Relaxed structures from a DFT study of HCN adsorbed on Al/Ru-terminated RuAl(110)

They can include metastable forms and reference structures, such as a clean host or a free molecule. Learned potentials proposed many of the starting structures, and made any amorphous part.

A slab (Al32CHNRu32), relaxed in rev-vdW-DF2 with the first 32 atoms held:
67
Lattice="10.3674 0 0 -3.4558 9.7744 0 0 0 22.5" pbc="T T F"
Ru 0.864 1.222 6
Al 3.456 1.222 6
Ru 6.048 1.222 6
Al 8.639 1.222 6
Al 0 3.665 6
Ru 2.592 3.665 6
Al 5.184 3.665 6
Ru 7.776 3.665 6
Ru -0.864 6.109 6
Al 1.728 6.109 6
Ru 4.32 6.109 6
Al 6.912 6.109 6
Al -1.728 8.553 6
Ru 0.864 8.553 6
Al 3.456 8.553 6
Ru 6.048 8.553 6
Al 0 0 8.116
Ru 2.592 0 8.116
Al 5.184 0 8.116
Ru 7.776 0 8.116
Ru -0.864 2.444 8.116
Al 1.728 2.444 8.116
Ru 4.32 2.444 8.116
Al 6.912 2.444 8.116
Al -1.728 4.887 8.116
Ru 0.864 4.887 8.116
Al 3.456 4.887 8.116
Ru 6.048 4.887 8.116
Ru -2.592 7.331 8.116
Al 0 7.331 8.116
Ru 2.592 7.331 8.116
Al 5.184 7.331 8.116
Ru 0.873 1.234 10.245
Al 3.452 1.224 10.223
Ru 6.039 1.222 10.226
Al 8.637 1.219 10.218
Al -0.017 3.677 10.191
Ru 2.583 3.653 10.245
Al 5.177 3.665 10.164
Ru 7.769 3.666 10.208
Ru -0.867 6.115 10.209
Al 1.73 6.112 10.218
Ru 4.322 6.107 10.208
Al 6.912 6.109 10.237
Al 3.465 8.546 10.191
Al -1.729 8.559 10.164
Ru 0.861 8.56 10.226
Ru 6.05 8.551 10.208
Al 10.315 0.067 12.332
Ru 9.476 2.512 12.297
Ru 5.972 4.766 12.288
Ru 0.79 4.89 12.297
Al 3.375 4.914 12.331
Ru 2.667 7.346 12.302
Ru -2.503 7.443 12.288
Al 1.782 9.736 12.307
Ru 4.33 9.698 12.302
Ru 4.379 2.446 12.39
Al 6.969 2.362 12.359
Al 1.62 2.521 12.369
Al 8.543 4.955 12.354
Al 0.096 7.304 12.36
Al 5.285 7.259 12.352
Ru -0.847 9.717 12.389
N 2.799 1.686 13.591
C 3.879 0.921 13.791
H 4.243 0.664 14.794

A slab (Al32CHNRu32), relaxed in rev-vdW-DF2 with the first 32 atoms held:
67
Lattice="10.3674 0 0 -3.4558 9.7744 0 0 0 22.5" pbc="T T F"
Ru 0.864 1.222 6
Al 3.456 1.222 6
Ru 6.048 1.222 6
Al 8.639 1.222 6
Al 0 3.665 6
Ru 2.592 3.665 6
Al 5.184 3.665 6
Ru 7.776 3.665 6
Ru -0.864 6.109 6
Al 1.728 6.109 6
Ru 4.32 6.109 6
Al 6.912 6.109 6
Al -1.728 8.553 6
Ru 0.864 8.553 6
Al 3.456 8.553 6
Ru 6.048 8.553 6
Al 0 0 8.116
Ru 2.592 0 8.116
Al 5.184 0 8.116
Ru 7.776 0 8.116
Ru -0.864 2.444 8.116
Al 1.728 2.444 8.116
Ru 4.32 2.444 8.116
Al 6.912 2.444 8.116
Al -1.728 4.887 8.116
Ru 0.864 4.887 8.116
Al 3.456 4.887 8.116
Ru 6.048 4.887 8.116
Ru -2.592 7.331 8.116
Al 0 7.331 8.116
Ru 2.592 7.331 8.116
Al 5.184 7.331 8.116
Ru 0.872 1.216 10.25
Al 3.456 1.211 10.225
Ru 6.047 1.228 10.203
Al 8.643 1.235 10.224
Al -0.012 3.658 10.224
Ru 2.597 3.676 10.194
Al 5.177 3.669 10.209
Ru 7.759 3.677 10.213
Ru -0.87 6.107 10.203
Al 1.723 6.112 10.209
Ru 4.315 6.112 10.205
Al 6.906 6.114 10.209
Ru 6.039 8.543 10.194
Al -1.718 8.556 10.225
Ru 0.861 8.555 10.215
Al 3.451 8.555 10.209
Al 5.171 0.013 12.313
Al 6.923 2.437 12.326
Al 1.767 2.524 12.306
Ru 4.342 2.477 12.291
Al -1.719 4.878 12.326
Ru 0.869 4.92 12.296
Al 3.456 4.902 12.34
Ru 6.048 4.886 12.303
Al -0.016 7.337 12.313
Ru 2.59 7.332 12.304
Al 5.17 7.325 12.34
Ru 7.752 7.298 12.291
Al 6.848 9.709 12.305
Ru 4.29 9.757 12.296
Ru 2.567 0.017 12.409
Ru -0.838 2.424 12.398
N 1.413 0.83 13.724
C 0.341 1.586 13.85
H -0.012 1.831 14.871
